Calculated properties

CdHg2ZnTe4 in P-4m2, tetragonal
functional: DFT (LDA)
heat of formation: -0.26 eV atom⁻¹

La2Cu2GeZn in P-6m2, hexagonal
functional: DFT-HSE06
remark: doubtful: it includes the strain energy of another functional's geometry
heat of formation: -0.48 eV atom⁻¹

YRh2NiB in P4/mmm, tetragonal
functional: DFT-PBEsol
heat of formation: -0.72 eV atom⁻¹

Ba2CoZnO2Se2 in P3m1, trigonal
functional: DFT-PBEsol
remark: not the ground state
heat of formation: -1.59 eV atom⁻¹